{"formula": "clean amorphous InGaZnO4 surface", "case": "C atom (in C2H5; bonded to 2 H and C, and to Ga of the surface) of reacted AlEt3 (split into C4H10Al (on O) and C2H5 (on Ga)), coverage = 0.86/nm2", "xc": "r2SCAN on r2SCAN+rVV10 geometries", "remark": "one small patch, and a learned potential made the glass; other products may be lower", "ground-state QTAIM charge of C [e]": -0.36, "C Bader charge (core-hole state, incl. hole charge) [e]": -1.19, "Bader electrons gained by the adsorbate upon core-hole creation (overestimates the charge transfer)": 0.40}
{"formula": "silicon", "case": "Pt_Si center, charge -1, spin 1/2, about C1 symmetry, nucleus: Pt with 4 Si at 2.31 to 2.34 Å, part of the defect and with the most spin", "xc": "PBEsol on HSE06 geometries", "remark": "transition-metal guests' couplings missed their lab check; not the lowest state that a search found; the ground state is unsure; much of the isotropic part may be the PAW potential's error; the orbital term is left out, and may be large", "A_iso(¹⁹⁵Pt) [MHz]": -71.6}
{"formula": "gaseous SnEtCl3", "xc": "PBE0-D3(BJ)", "magnitude of the dipole moment [D]": 3.79, "energy of the highest occupied molecular orbital [eV]": -8.72, "calculated E_LUMO − E_HOMO [eV]": 6.72, "zero-point vibrational correction [kJ mol⁻¹]": 180.8, "S° at T = 298 K [J/(mol K)]": 420, "harmonic wavenumber of the strongest infrared band [1/cm]": 381}
{"formula": "clean Mo(110) surface versus an a-SiO2 surface with 4.1 OH groups per nm²", "case": "initial uptake of Mo(C6H6)2 after the inhibitor acetic acid (100 Pa; a full layer wherever it stays), precursor pressure of 10 Pa", "xc": "transition-state theory on r2SCAN+rVV10 (no better than guessing on published processes)", "remark": "this method missed its lab check on sticking probabilities; first steps on ideal surfaces, not a film's selectivity; one patch of a glass that a learned potential made; the limits are for a further step that takes 1 s or no time; the slab has a lower form; this approach missed its lab check on selectivity; uptake on SiO2 is rough", "lower estimate of log10 of the relative uptake rate, Mo(110) vs. SiO2, at T = 150 °C": 3.9, "orders of magnitude by which uptake on Mo(110) is faster than on SiO2 at 150 °C, upper limit": 21.1}